| compound | system | method | remark | Mayer bond order of the extra oxygen–nitrogen bond connecting the two reactant fragments | Hirshfeld partial charge summed over the first reactant's atoms [e] |
|---|---|---|---|---|---|
| the transition state of the gas-phase addition MoO2Cl2 + NH3 → Mo(NH2O)(OH)Cl2 | singlet path, step 1 of 2 | ωB97X-D3(BJ) | spin-contaminated | 0.72 | -0.48 |